Computed values

crystal & symmetry & system & method & remark & result \\
\hline
MgTi4N5 & Immm & (001) surface, 22.4 Å film & r2SCAN meta-GGA & - & E_surf 3.1 J/m² \\
Hf2ZrRh & No. 123 & neutral Zr interstitial, 32-atom cell, from the pure elements & r²SCAN+SOC & doubtful: it includes the strain energy of another functional's geometry & formation energy 3.7 eV \\